Calculated properties

Within DFT (r2SCAN), ScHf2Ti6N11 in Cm is found to have a volume of 11.1 Å³/atom.
Ca2HInOS3 in R-3m was studied in HSE06+D3, where its volume equals 18.3 Å³/atom.
Within HSEsol, AuBa24In15P32 in P1 is found to have a volume of 29.2 Å³/atom.
Within DFT (r2SCAN), Hf7Pd35Te12 in I4/mmm is found to have a volume of 19.6 Å³/atom.
Within DFT (r2SCAN), Mn2N3Sn in Cmc2_1 is found to have a volume of 13.1 Å³/atom.
Within r2SCAN+U, SrCa8Cu7F32 in Pmmm is found to have a volume of 12.8 Å³/atom.
Hf2N3Na in P6_3/mmc was studied in DFT (r2SCAN), where its volume equals 12.6 Å³/atom.
CsI3Zn in Cmc2_1 was studied in r2SCAN+rVV10, where its volume equals 41.7 Å³/atom.